When HfRhGe2 [Pbam, orthorhombic] is calculated with r2SCAN, the mean Bader basin volume (Hf) is 14.1 Å³, the mean Bader basin volume (Rh) is 17.0 Å³ and the mean Bader basin volume (Ge) is 16.8 Å³.